Simulation summary

Calculations on SiH2Cl2 adsorbed on Ni-terminated δ-Ni2Si(100) (axes b < a < c) precovered with 5.7 Cl per nm² (1.05 nm² cell) with RPBE//rev-vdW-DF2 (remark: the same calculation in rev-vdW-DF2 missed its lab check on clean surfaces; the layer rearranges into a higher form than its reference, and a lower one may exist) yield a binding energy to the surface (negative if bound) of -0.08 eV.

With rev-vdW-DF2//r2SCAN+rVV10, we obtain for ZnEt2 adsorbed on fluorinated anatase TiO2(001), with 4.7 terminal F per nm² (molecularly adsorbed at 0.78 per nm²) (remark: not checked against measurements; the real surface's reconstruction is left out) a ΔE_ads (negative means binding) of -0.41 eV.

Calculations on WF6 on NH2/H-terminated GaN(10-10), one NH2 per top Ga and one H per top N (molecularly adsorbed at 1.01 per nm²) with r2SCAN+rVV10 (remark: not checked against measurements; a bond of the surface opens) yield a ΔE_ads (negative means binding) of -1.60 eV.

Calculations on AlH3(N(CH3)3) adsorbed on Al/Ir-terminated IrAl(110) precovered with 6.8 Cl per nm² (1.02 nm² cell) with r2SCAN+rVV10//rev-vdW-DF2 (remark: the same calculation in rev-vdW-DF2 missed its lab check on clean surfaces; it may split as it lands) yield a binding energy to the surface (negative if bound) of -3.69 eV and an adsorption energy relative to that on the clean surface (positive = destabilized) of 0.54 eV.

With ωB97M-V//r2SCAN+rVV10, we obtain for hexafluoroacetylacetone (enol) adsorbed on bare wurtzite ZnO(10-10) (molecularly adsorbed at 0.75 per nm²) (remark: not checked against measurements; at best metastable, as a reacted form is lower in r2SCAN+rVV10) a ΔE_ads (negative means binding) of -2.14 eV.

Calculations on GaMe3 adsorbed on fluorinated monoclinic ZrO2(001), with 7.5 bridging F per nm² (coverage 0.93 per nm², intact) with rev-vdW-DF2//r2SCAN+rVV10 (remark: not checked against measurements) yield a ΔE_ads (negative means binding) of -0.75 eV.

Calculations on adsorbed pyridine on a clean GaSb(110) surface (molecularly adsorbed at 0.63 per nm²) with HSE06-D3//r2SCAN+rVV10 (remark: the same calculation in r2SCAN+rVV10 missed its lab check) yield a ΔE_ads (negative means binding) of -1.43 eV.

Calculations on SiI3CH3/C54-TiSi2(131) (Si/Ti-terminated, axis convention a < b < c) with RPBE//rev-vdW-DF2 (remark: the same calculation in rev-vdW-DF2 missed its lab check; an adsorbate has partly split; some starts fell apart, so it may be short-lived) yield a binding energy to the surface (negative if bound) of -0.90 eV and a formation energy relative to CH4(g), SiH4(g), HI(g) and H2(g) of -2.49 eV.

Calculations on SiH3(NMe2) adsorbed on AlN(0001), with three F for every four top Al atoms (molecularly adsorbed at 1.00 per nm²) with RPBE-D3//r2SCAN+rVV10 (remark: not checked against measurements; the slab has an unscreened polarization field; a bond of the surface opens) yield a ΔE_ads (negative means binding) of -1.89 eV.

Calculations on Al(iPr-amd)I2 adsorbed on Al/Cu-terminated θ-CuAl2(101) (iPr-amd: N,N'-diisopropylacetamidinate) with RPBE//rev-vdW-DF2 (remark: the same calculation in rev-vdW-DF2 missed its lab check; some starts fell apart, so it may be short-lived) yield a binding energy to the surface (negative if bound) of 0.69 eV and a formation energy relative to Al(s), CH4(g), NH3(g), HI(g) and H2(g) of 5.89 eV.

Calculations on atomic F adsorbed on Pt(111) with r2SCAN+rVV10//rev-vdW-DF2 (remark: the same calculation in rev-vdW-DF2 missed its lab check) yield a binding energy to the surface (negative if bound) of -3.01 eV and a formation energy referenced to gas-phase HF and H2 of 0.66 eV.

Calculations on Ni(dmap)2 adsorbed on Al/Ni-terminated NiAl(110) precovered with 21.9 Ni per nm² (1.64 nm² cell, dmap: 1-dimethylamino-2-propoxide) with RPBE//rev-vdW-DF2 (remark: the same calculation in rev-vdW-DF2 missed its lab check on clean surfaces; may include the slab's own magnetism) yield a binding energy to the surface (negative if bound) of -0.51 eV.

Calculations on SiMe3Cl adsorbed on fluorinated bixbyite Y2O3(111), with 9.3 F per nm² (molecularly adsorbed at 0.52 per nm²) with rev-vdW-DF2//r2SCAN+rVV10 (remark: not checked against measurements; one of several forms of this termination; at best metastable, as a reacted form is lower in r2SCAN+rVV10) yield a ΔE_ads (negative means binding) of -0.51 eV.

With vdW-DF2, we obtain for Cu(100) with adsorbed SiF4 and no other surface species or termination layer (molecularly adsorbed at 0.99 per nm²) (remark: the same calculation in r2SCAN+rVV10 missed its lab check) a ΔE_ads (negative means binding) of -0.21 eV.

With rev-vdW-DF2//r2SCAN+rVV10, we obtain for SiMe3(NHSiMe3) adsorbed on bare In0.5Ga0.5As(110) (coverage 0.51 per nm², intact) (remark: the same calculation in r2SCAN+rVV10 missed its lab check; the alloy is an ordered stand-in) a ΔE_ads (negative means binding) of -0.69 eV.

With ωB97M-V//r2SCAN+rVV10, we obtain for MoO2Cl2 on Si(100)-(2×1) with each dimer atom capped by a single Br (molecularly adsorbed at 0.85 per nm²) (remark: not checked against measurements; at best metastable, as a reacted form is lower in r2SCAN+rVV10) a ΔE_ads (negative means binding) of -0.37 eV.

With optB88-vdW//rev-vdW-DF2, we obtain for Mo((CH3)3CN)2Cl2 adsorbed on Mo(110) precovered with 9.1 NH per nm² (in-plane cell area 1.75 nm²) (remark: the same calculation in rev-vdW-DF2 missed its lab check on clean surfaces; the layer rearranges into a higher form than its reference, and a lower one may exist; the layer has a lower arrangement that the search missed) a binding energy to the surface (negative if bound) of -3.44 eV.

With RPBE//rev-vdW-DF2, we obtain for TaCl5 adsorbed on the Si-terminated (10-12) face of TaSi2 after preadsorption of 3.9 N(CH3)2 species per nm² (in-plane cell area 1.53 nm²) (remark: the same calculation in rev-vdW-DF2 missed its lab check on clean surfaces) a binding energy to the surface (negative if bound) of 0.33 eV.

Calculations on Rh(CH2CHCH2)3 on NH/Rh(211) at a precoverage of 7.9 NH/nm² (in-plane cell area 1.78 nm²) with optB88-vdW//rev-vdW-DF2 (remark: the same calculation in rev-vdW-DF2 missed its lab check on clean surfaces; an adsorbed state may be short-lived) yield a binding energy to the surface (negative if bound) of -1.86 eV.

With RPBE//rev-vdW-DF2, we obtain for the HI adsorbate on a Mo/Si-terminated (110) slab of tetragonal MoSi2 (remark: the same calculation in rev-vdW-DF2 missed its lab check) a binding energy to the surface (negative if bound) of -0.25 eV.

Calculations on N2 on the (001) face of Al/Cu-terminated η2-CuAl in the b < c < a setting with r2SCAN+rVV10//rev-vdW-DF2 (remark: the same calculation in rev-vdW-DF2 missed its lab check) yield a binding energy to the surface (negative if bound) of -0.22 eV and a formation energy referenced to gas-phase NH3 and H2 of 1.77 eV.

With rev-vdW-DF2, we obtain for SiH3N(CH3)2 adsorbed on (100)-oriented, Co/Si-terminated CoSi after prior adsorption of 8.5 Cl atoms per nm² (in-plane cell area 1.17 nm²) (remark: this method missed its lab check on clean surfaces; the surface itself rearranges) a binding energy to the surface (negative if bound) of -0.42 eV.

Calculations on SiH2Cl2 adsorbed on Si-terminated MnP-type RhSi(011) (axes b < a < c) precovered with 10.1 F per nm² (1.58 nm² cell) with RPBE//rev-vdW-DF2 (remark: the same calculation in rev-vdW-DF2 missed its lab check on clean surfaces; the surface itself rearranges; the layer rearranges into a lower form than its reference; the layer has a lower arrangement that the search missed; may include a further rebuilding of the surface) yield a binding energy to the surface (negative if bound) of 0.35 eV.

With r2SCAN+rVV10//rev-vdW-DF2, we obtain for Al(C2H5)3(ads) on Al3Ta(110) with Al termination and a precoverage of 17.2 Al/nm² (in-plane cell area 1.4 nm²) (remark: the same calculation in rev-vdW-DF2 missed its lab check on clean surfaces) a binding energy to the surface (negative if bound) of -0.94 eV.

Calculations on Mo(CO)6/h-BN (freestanding monolayer) (molecularly adsorbed at 0.74 per nm²) with r2SCAN+rVV10 (remark: not checked against measurements) yield a ΔE_ads (negative means binding) of -0.38 eV.

Calculations on CF4 adsorbed on Ge(100)-(2×1), with one OH and one H on each dimer, and every OH on the same side of the row (coverage 0.78 per nm², intact) with HSE06-D3//r2SCAN+rVV10 (remark: not checked against measurements) yield a ΔE_ads (negative means binding) of -0.17 eV.

With rev-vdW-DF2, we obtain for HCl adsorbed on Si-terminated Mo3Si(110) precovered with 11.8 O per nm² (in-plane cell area 1.35 nm²) (remark: this method missed its lab check on clean surfaces; the surface itself rearranges; an adsorbed state may be short-lived; the layer has a lower arrangement that the search missed) a binding energy to the surface (negative if bound) of -0.37 eV and an adsorption energy relative to that on the clean surface (positive = destabilized) of -0.08 eV.

With RPBE//rev-vdW-DF2, we obtain for Al(CH3CH(CH2)CH3)2F adsorbed on the aluminum-terminated (110) face of D0₂₃-type ZrAl3 (remark: the same calculation in rev-vdW-DF2 missed its lab check; some starts fell apart, so it may be short-lived) a binding energy to the surface (negative if bound) of -0.41 eV and a ΔE_form (ref. Al(s), CH4(g), HF(g), H2(g)) of 4.62 eV.

With r2SCAN+rVV10//rev-vdW-DF2, we obtain for HF adsorbed on Ru(0001) precovered with 11.8 F per nm² (1.02 nm² cell) (remark: the same calculation in rev-vdW-DF2 missed its lab check on clean surfaces; an adsorbed state may be short-lived) a binding energy to the surface (negative if bound) of -0.72 eV.

With RPBE//rev-vdW-DF2, we obtain for SiH3N(CH3)2 on Ni/Si-terminated NiSi(111) + 1.9 Me-amd/nm² precoverage (1.54 nm² cell, Me-amd: N,N'-dimethylacetamidinate) (remark: the same calculation in rev-vdW-DF2 missed its lab check on clean surfaces; the layer rearranges into a higher form than its reference, and a lower one may exist; an adsorbed state may be short-lived; the search may have missed a lower arrangement of the layer) a binding energy to the surface (negative if bound) of 0.43 eV.

With optB88-vdW//rev-vdW-DF2, we obtain for CH3OH adsorbed on Ir(111) precovered with 1.9 acac per nm² (1.61 nm² cell, acac: acetylacetonate) (remark: the same calculation in rev-vdW-DF2 missed its lab check on clean surfaces) a binding energy to the surface (negative if bound) of -0.85 eV.

Calculations on SiHCl3 adsorbed on Si-terminated NbSi2(10-12) precovered with 9.1 Cl per nm² (1.53 nm² cell) with optB88-vdW//rev-vdW-DF2 (remark: the same calculation in rev-vdW-DF2 missed its lab check on clean surfaces; the surface itself rearranges; the layer rearranges into a lower form than its reference; an adsorbed state may be short-lived; the layer has a lower arrangement that the search missed; the search may have missed a lower arrangement of the layer; may include a further rebuilding of the surface) yield a binding energy to the surface (negative if bound) of -0.49 eV and an adsorption energy relative to that on the clean surface (positive = destabilized) of 0.01 eV.